First-principles data

Formula	Space group	System	Method	Density of states within about 0.4 eV of the Fermi level [states/eV per atom]
Bi2NiZr3Hf3	P31m	neutral Hf vacancy defect, 27-atom simulation cell	AM05	0.844